Computed values

Compound	Space group	Case	Theory	Result
gas-phase silylation Ti(N(CH3)2)2Cl2 + Si2H6 → Ti(N(CH3)2)(SiH3)Cl2 + SiH3N(CH3)2	-	-	ωB97X-D3(BJ)	reacting Ti-N bond length in reactant 1 1.84 Å; Mayer bond order of the first reactant's reacting titanium–nitrogen bond 1.15; Ti Hirshfeld charge (first reactant) 0.45 e; reacting Si–Si bond distance in reactant 2 2.33 Å; Mayer bond index of the reacting Si–Si bond of the second reactant 0.95; Hirshfeld charge q(Si) at the reaction centre of the second reactant 0.2 e
Rh	Fm-3m	Ti-N pair (Ti on Rh's site and interstitial N), 108-site supercell	DFT-r2SCAN	d(Ti–N) in the lowest-energy structure found 2.03 Å
second transition state in the aqueous cleavage of the Ti-N bond of TiF3-NHTi(OH)3 (a cluster model of the oxidised surface of a nitride of Ti) by HF2⁻	-	3 further explicit waters, etchant at 1 mol/L, a path on which the metal first binds the new group; at this point: Ti-N breaks	B3LYP-D4/C-PCM	r(Ti–N_leaving) 3.128 Å; magnitude of the imaginary frequency ν‡ 62 cm^-1